compound & space group & case & method & remark & CBM effective mass [m_0] \\
\hline
monoclinic Mg$_{2}$Pb$_{2}$Zn$_{3}$S$_{7}$ & Cm & at the lattice parameters of Mg$_{2}$Cd$_{2}$Zn$_{3}$S$_{7}$ & PBEsol & doubtful & 0.99 \\